Computed values

compound; system; theory; remark; aluminum-27 A-tensor principal value closest to zero [MHz]; intermediate-magnitude principal value of the ²⁷Al hyperfine tensor [MHz]; largest-magnitude principal component of A(²⁷Al) [MHz]
2H-AlN; complex formed by lithium incorporated on the aluminum sublattice and sulfur incorporated on the nitrogen sublattice, charge +2, spin 3/2, about C3v symmetry, nucleus: Al with 3 N at 1.85 to 1.86 Å and 1 S at 2.27 Å, 3.21 Å from the atom with the most spin, mean of 3 alike; HSE06; "the ground state is unsure; the isotropic part lacks core polarization"; -0.06; 0.31; 1.82